Computed values

Compound & Case & Theory & Remark & Segregation energy from the film's middle (negative if favorable) [eV per Hf] \\
\hline
a free-standing (-111) film of 6 cation layers cut from monoclinic (P21/c) ZrO2 & bare, doped with 1 Hf for Zr per 44 Å² cell, dopants in the outermost cation layer & one-shot HSE06 on r2SCAN+rVV10 orbitals and geometries & the same calculation in r2SCAN+rVV10 missed its lab check & 0.054 \\